When S-decorated O vacancy near the interface of amorphous SiO₂ on amorphous InGaZnO₄ (in the amorphous InGaZnO₄, 3.3 Å away from interface 1) is calculated with HISS (remark: one site in one model; a metastable level in HSE06; the passivant doesn't stay bonded at the defect; includes a wider rearrangement of the stack; an unsure charge correction; the same calculation in HSE06 missed its lab check), the defect level (+5/+4) above EV of a-InGaZnO₄ is 2.37 eV.

We ran TASK on O vacancy near the amorphous Al₂O₃/amorphous InGaZnO₄ interface (in the amorphous Al₂O₃, 2.0 Å away from interface 1) (remark: one site in one model; one charge is only metastable; the defect moves or rebonds away from this site; a lower structure may be missing; the same calculation in HSE06 missed its lab check) and found that its defect level (+2/+1) above EV of a-InGaZnO₄ is 4.14 eV and its defect level (+2/0) above EV of a-InGaZnO₄ is 2.84 eV.